Simulation summary

* 5-layer stack of BN in Ab Ca Bc Ab Ba stacking, sites labeled bottom to top, uppercase for anions and lowercase for cations: DFT (LDA) (remark: not checked against measurements) average electrostatic potential at the atoms of layer 2 relative to those of layer 1 (layers numbered from the bottom) -131.8 mV, average electrostatic potential at the atoms of layer 3 relative to those of layer 2 (layers numbered from the bottom) -147.7 mV, average electrostatic potential at the atoms of layer 4 relative to those of layer 3 (layers numbered from the bottom) -145.2 mV, average electrostatic potential at the atoms of layer 5 relative to those of layer 4 (layers numbered from the bottom) -19.6 mV